Compound & Space group & Case & Method & DOS within ~0.2 eV of E$_{F}$ [states/eV per atom] \\
\hline
Ca-Ag-Ga compound CaAg$_{2}$Ga & R$\bar{3}$m, no. 166 & (11$\bar{2}$0) face, 11.3 Å slab & LDA & 0.572 \\